Simulation summary

1. ordered Rb0.75Li0.25Ge (Pnma, #62), keeping the K3LiGe4 lattice: GGA-PBEsol (remark: doubtful) m_h* (harmonic average over directions) 0.618 m0
2. Sn3S5Se (P3m1, #156), (0001)-plane biaxial strain: -2.25%, cell clamped out of plane: GGA-PBEsol m_h* (harmonic average over directions) 0.469 m0
3. ordered In0.5GaAl0.5O3 (R3, #146), +0.5% axial strain in the [0001] direction: GGA-PBEsol (remark: doubtful) m_h* (harmonic average over directions) 1.443 m0
4. cotunnite-type calcium hydride (Pnma, #62), (010) plane strained biaxially by -2.4%: PBE+D3(BJ) (remark: doubtful) m_h* (harmonic average over directions) 2.202 m0
5. β-trilithium phosphate (Pmn21, #31), +0.8% axial strain in the [001] direction: rSCAN m_h* (harmonic average over directions) 3.275 m0
6. TlGeI3 (R3m, #160): r²SCAN m_h* (harmonic average over directions) 0.192 m0
7. CsKGe2Br6 (Pm), -3% uniaxial strain along [100], other dimensions held: r2SCAN+D3(BJ) (remark: doubtful) m_h* (harmonic average over directions) 2.157 m0
8. ordered Cd0.5Zn0.5S (Pm, #6), (001) plane strained biaxially by -0.75%: GGA-PBEsol m_h* (harmonic average over directions) 0.363 m0, energy difference ΔE with respect to the unstrained lattice 1.124 meV atom⁻¹, mean in-plane stress (negative in compression) -0.905 GPa
9. Be4I5Br3 (P1), -1.5% biaxial strain in the (001) plane: r2SCAN+D3(BJ) (remark: doubtful) m_h* (harmonic average over directions) 2.588 m0
10. WMoSe4, sheet: PW91 m_h* (harmonic average over directions) 0.543 m0
11. ordered GeS0.25Se0.75 (Pmc21, #26): rev-vdW-DF2 m_h* (harmonic average over directions) 0.370 m0
12. ordered In0.5Al0.5Sb (P3m1, #156), +2% axial strain in the [11-20] direction: GLLB-SC m_h* (harmonic average over directions) 0.122 m0
13. cinnabar-type HgSe (P3221), on the lattice of HgS: LDA m_h* (harmonic average over directions) 0.551 m0 [measured: unstrained HgSe (zinc blende, F-43m): hole mass = 0.78 m_e (single value)]
14. CdZn5S6 (P3m1), +2% biaxial strain in the (0001) plane: PBEsol+D3 m_h* (harmonic average over directions) 0.540 m0
15. GeZnO2 (P3m1), on the lattice of CdZnO2: GGA-PBE m_h* (harmonic average over directions) 1.206 m0, elastic stiffness constant C11 103.2 GPa, elastic stiffness constant C12 75.52 GPa, elastic stiffness constant C13 86.86 GPa, elastic stiffness constant C33 99.25 GPa
16. Sc4AlGaN6 (C2/m), +1.6% biaxial strain in the (001) plane: GGA-PBEsol m_h* (harmonic average over directions) 0.433 m0, energy difference ΔE with respect to the unstrained lattice 8.168 meV atom⁻¹, mean in-plane stress (negative in compression) 7.611 GPa